Computed values

crystal  case  functional  remark  mean initial-state Si 2p core-level shift (CLS), referenced to the average BE inside the Si [eV]  minimum initial-state ΔBE(Si 2p) vs. mean line in the Si interior [eV]  max initial-state ΔE<sub>B</sub>(Si 2p) relative to the mean E<sub>B</sub> inside the Si [eV]
SiO2 on Si(001) under 1.5% biaxial compression  model's 3 Si atoms bonded to three Si and one O in the Si in a stack  PBEsol on HSE06 geometries  atoms' shifts narrowly missed their lab check; one small model of the interface; the frozen core made Si's shifts 12% too large in test molecules  0.34  0.10  0.57